Simulation summary

Q: What does HSE06@PBE give for Be3ZnO4 (space group Amm2)?
A: The calculated largest gap near EF is 5.464 eV and the calculated gap between the highest occupied and lowest unoccupied levels is 5.464 eV.

Q: What does PBE give for the fcc metallic silver (111) surface (12.0 Å thin film)?
A: The mean nearest-neighbor separation is 2.916 Å, the distance between the top and bottom atomic planes of the slab is 9.501 Å and the minimum nearest-neighbour distance is 2.913 Å.

Q: What does PBE give for Sn4GeC3 (space group P-43m)?
A: The atomic volume is 19 Å^3/atom.

Task: estimate the LDA result for the Zn2CdHg3Te6 (010) surface (space group Cm) (13.4 Å thin film).
Answer: conduction band minimum below the vacuum level 4.0 eV